Calculated properties

crystal & symmetry & theory & net spin moment [μB per atom] \\
\hline
AuIn₅Se₈ & #111 & r²SCAN+rVV10 & 0.00 \\
GeSi₇C₈ & #216 & r²SCAN+rVV10 & 0.00 \\
K3Nb2O6F & I4/mmm & r²SCAN & 0.00 \\
vasilite (Pd₁₆S₇) & - & r²SCAN & 0.00 \\